NASICON-type CaHf4(PO4)6 by r²SCAN => formation energy -3.05 eV per atom
ZrRuPtIn in I-4m2 by r²SCAN => formation energy -0.71 eV per atom
RhPdZnIn in F-43m by r²SCAN => formation energy -0.52 eV per atom
NiAs2O6 in P-31m by r2SCAN+U => formation energy -1.42 eV per atom
ordered Rb0.5Li0.5DyO2 in Cmcm by r²SCAN => formation energy -3.10 eV per atom
WFe4Ru in F-43m by r²SCAN => formation energy 0.13 eV per atom
LiEu3SiO4Cl3 in Pmna by r²SCAN => formation energy -2.94 eV per atom
C13H9NO5 in P-1 by r2SCAN+rVV10 => formation energy -0.30 eV per atom
Mg2Au3Ga in P-3m1 by r²SCAN => formation energy -0.45 eV per atom
ordered Sn0.5Ge0.5Se in P2_1/m by r2SCAN+rVV10 => formation energy -0.33 eV per atom
La3Sc2Ga3O12 in Ia-3d by r²SCAN => formation energy -3.22 eV per atom
ScMnCu4Al2 in P4/mmm by r²SCAN => formation energy -0.30 eV per atom
BaRu(AsO4)2 in P-3 by r²SCAN => formation energy -1.68 eV per atom
Na3CuSb3 in C2/m by r2SCAN+rVV10 => formation energy -0.35 eV per atom
Ta2Ni7 in C2/m by r²SCAN => formation energy -0.29 eV per atom
TiIr4Ga3 in Pmma by r²SCAN => formation energy -0.62 eV per atom